First-principles data

Compound	Symmetry	Case	Theory	Remark	Result
WRh2Ni	Amm2	-	r²SCAN	doubtful: the average over energy may be far from the value at the Fermi level itself, and can even change the other way	electronic density of states near the Fermi level (within about 0.4 eV) 0.693 states/eV per atom
YSiGe	I-4m2	1 + 1 superlattice	GGA-PBEsol	-	formation energy -0.60 eV atom⁻¹
MoWPt2Pd2 intermetallic	Pmm2, no. 25	superlattice, 1/1 stacking	GGA-PBEsol	-	formation energy -0.28 eV atom⁻¹
Hf3Al intermetallic	Pmmn, no. 59	-	r²SCAN	-	cell volume per atom 20.4 Å³/atom